DFT results

crystal  space group  system  method  result
NbTi3O8  P2/m  +1% isotropic strain within the (010) plane  SevenNet-l3i5 (machine-learned potential)  energy difference ΔE with respect to the unstrained lattice 2.199 meV atom⁻¹; mean biaxial stress (tension positive) 3.134 GPa
ScAl3C3  P6_3/mmc  +1% uniaxial deformation along [0001], cell otherwise fixed  DFT-r2SCAN  energy difference ΔE with respect to the unstrained lattice 1.113 meV atom⁻¹; uniaxial stress (+ tensile, − compressive) 3.216 GPa
Mg2CdZnO4  Pm  +1% isotropic strain within the (001) plane  SevenNet-l3i5 (machine-learned potential)  energy difference ΔE with respect to the unstrained lattice 1.217 meV atom⁻¹; mean biaxial stress (tension positive) 1.460 GPa
RuO4  C2/c  -0.8% uniaxial strain along [001]  rev-vdW-DF2  energy difference ΔE with respect to the unstrained lattice 0.158 meV atom⁻¹; uniaxial stress (+ tensile, − compressive) -0.166 GPa
AlN  Fm-3m  -3% biaxial strain in the (001) plane  PBEsol+D3(BJ)  energy difference ΔE with respect to the unstrained lattice 29.27 meV atom⁻¹; mean biaxial stress (tension positive) -19.96 GPa
Hg5S3Se2  R3m  +1% isotropic strain within the (0001) plane  PW91  energy difference ΔE with respect to the unstrained lattice 1.469 meV atom⁻¹; mean biaxial stress (tension positive) 0.811 GPa
In3PAs2  Pmm2  +2% biaxial strain in the (001) plane, other dimensions held  DFT-PBEsol  energy difference ΔE with respect to the unstrained lattice 8.321 meV atom⁻¹; mean biaxial stress (tension positive) 2.346 GPa
copper aluminium ditelluride (CuAlTe2)  P3m1  +1% isotropic strain within the (0001) plane  PET-MAD-S 1.6+D3(BJ) (machine-learned potential)  energy difference ΔE with respect to the unstrained lattice 1.938 meV atom⁻¹; mean biaxial stress (tension positive) 1.122 GPa